r2SCAN0 predicts that bismuthinite (Bi2S3) in Pnma (on the r2SCAN+rVV10 structure) has a calculated band gap E_g of 2.76 eV. Measurements on Bi2S3 (Pnma) find a band gap of 1.3 eV (orthorhombic).